Calculated properties

transition-state theory on optB88-vdW//r²SCAN+rVV10 (no better than guessing on published processes) run on bare Cu(111) versus amorphous Si3N4 with 4.3 NH2 and 4.3 NH per nm², initial uptake of isopropoxodimethylaluminium with no inhibitor, precursor partial pressure 10 Pa (remark: r2SCAN+rVV10 missed its lab check on sticking probabilities; first steps on ideal surfaces, not a film's selectivity; one patch of a glass that a learned potential made; the slab has a lower form; this approach missed its lab check on selectivity; uptake on Cu(111) may be too high) finished: lg of the substrate-to-substrate uptake rate ratio, Cu(111) divided by Si3N4, T = 150 °C = -0.1, lg of the substrate-to-substrate uptake rate ratio, Cu(111) divided by Si3N4, T = 250 °C = -0.6